Computed values

When 3R-tungsten disulphide (at 4.5 GPa) is calculated with DFT-LDA, the theoretical band gap is 0.58 eV. In the lab, WS2 (3R, R3m) at ambient pressure shows an optical gap of 2.07 eV.